First-principles data

Formula  Space group  Case  Functional  Result  experimental value
trigonal C2Nb2TaTi  No. 156  2 + 2 superlattice  PBE  ρ 8.782 g/cm3; mean NN distance 2.176 Å; cell length a 3.109 Å; length of lattice vector c 19.81 Å; average distance d_avg from Ta to the 3 nearest atoms 2.189 Å; average distance d_avg from Ti to the 3 nearest atoms 2.150 Å  -
tetragonal CuO2Sr2Te  No. 123  -  PBE  ρ 5.492 g/cm3; mean NN distance 2.462 Å; cell length a 4.033 Å; length of lattice vector c 7.408 Å; average distance d_avg from Sr to the 4 nearest atoms 2.602 Å  -
orthorhombic F2NbO4Ta  No. 47  3 + 3 superlattice  PBEsol  ρ 5.159 g/cm3; mean NN distance 1.954 Å; cell length a 4.068 Å; b 5.452 Å; length of lattice vector c 16.37 Å; average distance d_avg from Ta to the 6 nearest atoms 1.966 Å  -
orthorhombic AsMg2Na2Sb  No. 51  1 + 1 superlattice  PBEsol  ρ 3.236 g/cm3; mean NN distance 2.848 Å; cell length a 6.375 Å; b 6.350 Å; length of lattice vector c 7.385 Å; average distance d_avg from As to the 9 nearest atoms 3.036 Å  -
triclinic AsBa2Br2P  No. 1  3 + 3 superlattice  PBEsol  ρ 4.638 g/cm3; mean NN distance 2.799 Å; cell length a 8.727 Å; b 8.749 Å; length of lattice vector c 9.432 Å; average distance d_avg from As to the 2 nearest atoms 2.727 Å  -
Li4ZnFeO4  P-3m1  1 + 1 superlattice  PBEsol  ρ 4.117 g/cm3; mean NN distance 1.951 Å; cell length a 3.100 Å; length of lattice vector c 10.32 Å; average distance d_avg from Fe to the 6 nearest atoms 2.184 Å; average distance d_avg from Zn to the 6 nearest atoms 2.172 Å  -
trigonal CsKP2Sn2  No. 156  1 + 1 superlattice  r²SCAN  ρ 4.117 g/cm3; mean NN distance 2.883 Å; cell length a 4.050 Å; length of lattice vector c 13.38 Å; average distance d_avg from K to the 3 nearest atoms 3.223 Å; average distance d_avg from Cs to the 3 nearest atoms 3.473 Å  -
NaCl-type aluminum arsenide  -  -  PBE  ρ 4.532 g/cm3; mean NN distance 2.653 Å; cell length a 5.305 Å; average distance d_avg from As to the 6 nearest atoms 2.653 Å  AlAs (F-43m): density 3.73 g/cm³ (300 K)
rhombohedral CuO3Ta  No. 167  -  PBEsol  ρ 8.897 g/cm3; mean NN distance 1.975 Å; cell length a 5.160 Å; length of lattice vector c 14.21 Å; average distance d_avg from Cu to the 3 nearest atoms 1.969 Å  -
orthorhombic C2NbTa  No. 25  -  r²SCAN  ρ 10.68 g/cm3; mean NN distance 2.265 Å; cell length a 2.864 Å; b 3.054 Å; length of lattice vector c 5.293 Å; average distance d_avg from C to the 6 nearest atoms 2.272 Å  -
triclinic BiGaSb2Se6  No. 1  1 + 1 superlattice  PBE  ρ 4.970 g/cm3; mean NN distance 2.543 Å; cell length a 6.526 Å; b 7.246 Å; length of lattice vector c 7.791 Å; average distance d_avg from Bi to the 3 nearest atoms 2.771 Å  -
tetragonal AlGa2InSb4  No. 115  2 + 2 superlattice  PBE  ρ 5.035 g/cm3; mean NN distance 2.724 Å; cell length a 4.474 Å; length of lattice vector c 25.32 Å; average distance d_avg from In to the 4 nearest atoms 2.836 Å; average distance d_avg from Al to the 4 nearest atoms 2.711 Å  -
trigonal Al2GaInN4  No. 156  1 + 1 superlattice  LDA  ρ 5.255 g/cm3; mean NN distance 1.916 Å; cell length a 3.200 Å; length of lattice vector c 10.50 Å; average distance d_avg from Ga to the 4 nearest atoms 1.949 Å; average distance d_avg from In to the 4 nearest atoms 2.084 Å  -
monoclinic Si4TaTiZr2  No. 6  1 + 1 superlattice  PBEsol  ρ 6.793 g/cm3; mean NN distance 2.529 Å; cell length a 5.139 Å; b 3.723 Å; length of lattice vector c 6.691 Å; conventional-cell β 90.05 degrees  -
orthorhombic AlInN6Y4  No. 47  1 + 1 superlattice  PBE  ρ 5.926 g/cm3; mean NN distance 2.332 Å; cell length a 3.357 Å; b 4.857 Å; length of lattice vector c 9.993 Å; average distance d_avg from In to the 6 nearest atoms 2.395 Å  -
hexagonal MoS2Se2W  No. 187  4 + 4 superlattice  PBE+D3(BJ)  ρ 7.505 g/cm3; mean NN distance 2.458 Å; cell length a 3.212 Å; length of lattice vector c 24.86 Å; average distance d_avg from Se to the 3 nearest atoms 2.522 Å; average distance d_avg from S to the 3 nearest atoms 2.413 Å  -